{"formula": "bilayer of GaSe-type Ga2SSe (S-Ga-Ga-Se from the bottom) on H-MoTe2 midway between AbA BccB and AbA CaaC stacking", "case": "sites lettered from the bottom, anions in capitals, strained to a common lattice", "xc": "rev-vdW-DF2", "remark": "not checked against measurements; sensitive to the choice of valence shells", "energy relative to AbA BccB stacking [meV per unit cell]": 22.48, "interlayer gap Δz between the interfacial atomic planes [angstrom]": 3.410}